DFT results

Ni2AuZn [P4/mmm, no. 123], under an applied pressure of 5 GPa by GGA-PBEsol → density of states within about 0.2 eV of the Fermi level 0.949 states/eV per atom, mean Fermi velocity 2.736 10⁵ m/s, spin polarisation near the Fermi level -38.82 %, largest spin moment on one atom 0.233 μB
Pb3CdSnS5 [R3m, no. 160] by AM05 → volume 24.6 Å³ per atom
Sr4As2ClBr [Imma, no. 74] by HSE → volume 31.9 Å³ per atom
AsOF [Cc, no. 9] by PBEsol+D3(BJ) → hole mass (harmonic mean over directions) 1.662 m_e